Simulation summary

When a-Al3Y (melt-quenched, atoms at rest) is calculated with LDA + Kubo-Greenwood on PBEsol geometries (remark: the same calculation in r2SCAN missed its lab check on glasses; a learned potential made the glass), the residual resistivity is 127 μΩ cm. When the gas-phase reaction Hf(CH3O)(MeCp)2(CH3) + Si(NH2)4 → Hf(NHSi(NH2)3)(MeCp)2(CH3) + CH3OH (second reactant: a molecular model of an amino group; surface modeled: silicon nitride) is calculated with transition-state theory with Eckart tunneling on PBE0-D3(BJ)//ωB97X-D3(BJ) (remark: not checked against measurements), the log10 of the rate constant in cm³ molecule⁻¹ s⁻¹ (100 °C, high-pressure limit) is -24.7, the log10 of the rate constant in cm³ molecule⁻¹ s⁻¹ (200 °C, high-pressure limit) is -23.0, the log10 of the rate constant in cm³ molecule⁻¹ s⁻¹ (300 °C, high-pressure limit) is -21.9 and the log10 of the rate constant in cm³ molecule⁻¹ s⁻¹ (400 °C, high-pressure limit) is -21.1. We ran r2SCAN+rVV10 on a substrate-free film with 6 layers of cations cut parallel to (100) from a theta-phase Al2O3 crystal (C2/m) (indexed on a 11.8 × 2.9 × 5.6 Å cell, at -2% biaxial strain, bare) (remark: not checked against measurements) and found that its spacing between cation layers 1 and 2 (counted from the surface, mean of both faces) is 2.877 Å, its spacing between cation layers 2 and 3 (counted from the surface, mean of both faces) is 2.934 Å and its spacing between cation layers 3 and 4 (counted from the surface, mean of both faces) is 2.882 Å. We ran r2SCAN + Boltzmann transport with a constant relaxation time on A15 Nb3Pt (Pm-3n) (r2SCAN structure) (remark: this method missed its lab check on Hall coefficients for a constant mean free path; the lattice has imaginary phonons at 295 K in one or more functionals; the mean Hall coefficient's sign depends on the scattering that is assumed) and found that its ordinary weak-field Hall coefficient at 295 K (negative if electron-like) is 3.35 ×10⁻¹⁰ m³/C. When the reaction [C4H10O3Si]H* + HfCl4 → [C4H10O3Si]HfCl3* + HCl at a full inhibitor layer of butyltrihydroxysilane (bound by Si(nBu)(OH)3 + NH2* → SiC4H11O3* + NH3; 3.4 per nm²), less one molecule per cell, on amorphous Si3N4 surface with 4.3 NH2 nm⁻² and 4.3 NH nm⁻² (1.16 nm² cell, gas at 10 Pa) is calculated with transition-state theory on r2SCAN+rVV10 (remark: not checked against measurements; its edge-sharing tetrahedra may be unusually reactive; no saddle was found; one patch of a glass that a learned potential made; the products lie above the transition state; the reference layer relaxed to a lower form; the slab has a lower form; with estimated vibrations), the log10 of the net rate per site in s⁻¹, ignoring competing reactions (150 °C) is 2.1, the log10 of the net rate per site in s⁻¹, ignoring competing reactions (250 °C) is 4.0 and the log10 of the net rate per site in s⁻¹, ignoring competing reactions (350 °C) is 4.1. When gaseous PH2(SiMe3) (name: (trimethylsilyl)phosphine) is calculated with ωB97M-V without VV10//ωB97X-D3(BJ) (remark: not checked against measurements), the mean static electronic polarizability is 14.1 Å³. We ran LDA on r2SCAN+rVV10 geometries on a vacuum-separated HfO2 (011) slab containing 12 cation planes and constructed from the nonpolar orthorhombic structure (space group Pbcn) (indexed on a 4.9 × 5.7 × 5.2 Å cell, bare) (remark: not checked against measurements) and found that its surface energy (mean of both faces) is 1.87 J/m2, its energy relative to the bulk monoclinic (P21/c) phase is 553.8 meV per cation, its energy of the crystal that it was cut from relative to the bulk monoclinic (P21/c) phase is 184.9 meV per cation and its magnitude of the difference between its faces' vacuum levels is 0.00 eV. When an N atom (bonded to 2 C and Hf, and to Rh of the surface; one of 3 alike) of intact adsorbed Hf(NMe2)4 on clean Rh(111) (coverage 1.01 per nm²) is calculated with r2SCAN ΔSCF on r2SCAN+rVV10 geometries (remark: its lab check passed, but had no case like this), the core-level N 1s binding energy (from the Fermi level, calibrated to one measured line) is 398.55 eV.